Task: estimate the r2SCAN ΔSCF result for an O atom (neighbours Ga at 1.77 Å (which has 4 O), Zn at 1.94 Å (4 O), In at 2.15 Å (5 O); 1.8 Å from the defect) at an O vacancy (charge +2; the missing O was bonded to 1 In, 1 Ga and 1 Zn; nearest metals Ga at 2.2 Å, In at 2.3 Å, Zn at 2.3 Å, Zn at 2.7 Å and Zn at 3.2 Å) in amorphous InGaZnO4 quenched at 3 K/ps (remark: not checked against measurements; a learned potential made the glass; without the cell's charged background, about 0.2 eV higher per unit of positive charge).
Answer: EB(O 1s) − ⟨EB(O 1s, defect-free film)⟩ 0.41 eV

Task: estimate the PBEsol ΔSCF on r2SCAN geometries result for Al on In's site next to interstitial H in bixbyite In2O3 (Ia-3) (charge +1, on the In site with 6 O at 2.18 Å, atom: O with 1 H at 0.98 Å, 1 Al at 2.05 Å, 3 In at 2.29 to 2.62 Å and 1 O at 2.59 Å, 1.0 Å from the defect) (remark: such values missed their lab check).
Answer: ΔBE(O 1s) vs. defect-free bulk 1.98 eV

Q: What does PBEsol ΔSCF on HSE06 geometries give for an O atom (bonded to 2 Si at 1.61 to 1.62 Å with an angle of 131°; 3.4 Å from the defect's centre; 1.4 Å into the amorphous SiO2 from the interface) at a Si dangling bond (backed by three Si, a model of the Pb1 centre) (charge 0; spin moment 1 μB; 0.7 Å into the Si from the interface) in a stack of SiO2 on (001)-oriented Si (remark: atoms' shifts narrowly missed their lab check; one small model of the interface; the mean of any spin-split line)?
A: The O 1s CLS vs. mean BE inside defect-free a-SiO2 is -0.75 eV.

Q: What does PBEsol ΔSCF on r2SCAN+rVV10 geometries give for an O atom (in a molecule with no bond to the surface; bonded to C; accepting 2 H bonds from O) of intact adsorbed acetylacetone (enol) on amorphous SiO2 with 4.1 OH per nm² (coverage 0.69 per nm²) (remark: not checked against measurements; one small patch, and a learned potential made the glass; the surface is metastable, as it has a lower form)?
A: The O 1s binding energy shift relative to O bonded to C in gas-phase acetylacetone is 0.36 eV.

Task: estimate the HSE06 ΔSCF on r2SCAN+rVV10 geometries result for an O atom (in C9H17HfN2O3; bonded to O and C) of the adsorbed product of the step O-Hf(C5H5)(NMe2)2* + O3 → O-Hf(C5H5)(NMe2)(NMeCH2-OOOH)* (earlier: HfCp(NMe2)3 binds at O-H and loses NMe2 as HNMe2) on hydroxylated monoclinic HfO2(-111), with 2.3 terminal OH and 2.3 bridging OH per nm² (coverage 0.76 per nm²) (remark: not checked against measurements; the product may have lower forms; less sure, as electrons probably drifted into a level that the hole pulls down).
Answer: O 1s core-level shift with respect to O bound to another O in gaseous O3 -2.92 eV

Q: What does HSE06 ΔSCF on r2SCAN geometries give for an O atom (of a hydroxyl; neighbours In at 2.17 Å (which has 5 O), In at 2.32 Å (6 O), In at 2.43 Å (5 O); H at 0.977 Å; 0.98 Å from the defect) at an O vacancy holding two H (charge +2; as one H on metal and a hydroxyl; the missing O was bonded to 3 In; nearest metals In at 2.1 Å, In at 2.5 Å, Zn at 2.8 Å, In at 2.9 Å and Zn at 3.4 Å) in amorphous 4:2:3 indium-gallium-zinc oxide (remark: a learned potential made the glass; without the cell's charged background, about 0.2 eV higher per unit of positive charge)?
A: The EB(O 1s) − ⟨EB(O 1s, defect-free film)⟩ is 1.60 eV.